NiPtIrTa in Pmmm
functional: DFT (PBEsol)
remark: without LO-TO splitting
top optical phonon: 206 cm-1